Calculated properties

## trigonal VTiI6 (space group P-31m), -0.5% uniaxial strain along [0001]
PBE+D3(BJ) results
unit-cell edge length a: 6.972 Å
unit-cell parameter c: 6.439 Å
theoretical density: 5.271 g/cc
mean nearest-neighbour (NN) spacing: 2.753 Å
minimum distance from I to its nearest neighbors: 2.753 Å
longest I bond length in the first coordination shell: 2.754 Å